Computed values

## Ba2 Ge3 Pd1 Zn4 in C222, In_{Zn} center (site 1 of 3), substituted fraction x = 1/12
MACE-MPA-0 (machine-learned potential) results
substitution energy: 0.09 eV

## C5 Si3 Ta1 Ti1 in Cm
TASK results
density of states within about 0.4 eV of the Fermi level: 0.159 states/eV per atom